First-principles data

A15 Mo3Ir by r²SCAN => cell volume per atom 15 Å3/atom
V6SiC4 [P63/mmc] by r²SCAN => cell volume per atom 10 Å3/atom